Calculated properties

When rhombohedral MgLa2FeO6 (space group R-3) is calculated with DFT (PBEsol), the density of states within about 0.2 eV of the Fermi level is 0.515 states/eV per atom, the spin polarisation near the Fermi level is -100 %, the shear modulus (Hill average) is 62.19 GPa, the Young's modulus (Hill average) is 166.2 GPa, the elastic constant C11 is 246.4 GPa and the elastic constant C12 is 141.3 GPa.